Simulation summary

amorphous HfO2 with 6.7 OH per nm², reaction HfCl4 → HfCl3* + Cl* at a full inhibitor layer of 1,2-ethanedithiol (bound by ethanedithiol + OH* → C2H5S2* + H2O; 3.3 per nm²), less one molecule per cell,, 1.19 nm² cell by optB88-vdW//r2SCAN+rVV10 (remark: not checked against measurements; one patch of a glass that a learned potential made; the inhibitors move aside, over an unknown barrier; the top may be a constrained point on the way into the layer) → transition-state level, with the zero of energy at the separated reactants -0.95 eV, ETS(inhibited) − ETS(uninhibited), each at its best site 1.05 eV
bare ruthenium(0001), reaction Ru(acac)3 → Ru(acac)2* + acac* (Ru(acac)3 = tris(acetylacetonato)ruthenium) at a full inhibitor layer of (dimethylamino)trimethylsilane (bound by SiMe3(NMe2) → SiC5H14N* + ½ H2; 1.9 per nm²), A = 1.57 nm² per cell by optB88-vdW//r2SCAN+rVV10 (remark: not checked against measurements; from a constrained structure, not a true saddle; the inhibitors move aside, over an unknown barrier) → transition-state level, with the zero of energy at the separated reactants 2.84 eV, barrier height measured from the adsorbed state 4.05 eV, ETS(inhibited) − ETS(uninhibited), each at its best site 5.75 eV
clean TiN(100), reaction [C2H3O2]* + Ru(EtCp)(NC4H4) → EtCp* + [C2H3O2]Ru(NC4H4)* (Ru(EtCp)(NC4H4) = (ethylcyclopentadienyl)(pyrrolyl)ruthenium) at a full inhibitor layer of acetic acid (bound by AcOH → C2H3O2* + ½ H2; 5.6 per nm²), A = 1.78 nm² per cell by r2SCAN+rVV10 (remark: not checked against measurements; from a constrained structure, not a true saddle) → transition-state level, with the zero of energy at the separated reactants 4.58 eV
bare W(110), reaction HfCp(NMe2)3 → Hf(C5H5)(NMe2)2* + NMe2* (HfCp(NMe2)3 = (cyclopentadienyl)tris(dimethylamido)hafnium) at a full inhibitor layer of butanethiol (bound by BuSH → C4H9S* + ½ H2; 6.1 per nm²), less one molecule per cell,, 1.48 nm² cell by rev-vdW-DF2//r2SCAN+rVV10 (remark: not checked against measurements; from a constrained structure, not a true saddle; the reference layer relaxed to a lower form) → transition-state level, with the zero of energy at the separated reactants 5.75 eV, barrier height measured from the adsorbed state 6.30 eV, ETS(inhibited) − ETS(uninhibited), each at its best site 8.13 eV
bare Cu(111), reaction [CHO2]* + Ru(tmm)(CO)3 → [CHO2]Ru(tmm)(CO)2* + CO (Ru(tmm)(CO)3 = tricarbonyl(trimethylenemethane)ruthenium) at a full inhibitor layer of HCOOH (bound by HCOOH → CHO2* + ½ H2; 6.7 per nm²), 1.48 nm² cell by r2SCAN+rVV10 (remark: not checked against measurements; an unconfirmed saddle) → transition-state level, with the zero of energy at the separated reactants 1.30 eV, barrier height measured from the adsorbed state 1.85 eV
SiO₂ (amorphous, dried, strained exposed Si, 1.4 free OH/nm²), reaction O-H* + Ru(tmm)(CO)3 → O-Ru(CO)3(tmm·H)* (Ru(tmm)(CO)3 = tricarbonyl(trimethylenemethane)ruthenium) at a full inhibitor layer of butanethiol (bound by BuSH → C4H9S* + H*; 0.7 per nm²), A = 1.45 nm² per cell by optB88-vdW//r2SCAN+rVV10 (remark: not checked against measurements; from a constrained structure, not a true saddle; one patch of a glass that a learned potential made; the slab has a lower form; the true top may be higher) → transition-state level, with the zero of energy at the separated reactants 0.23 eV, ETS(inhibited) − ETS(uninhibited), each at its best site 0.28 eV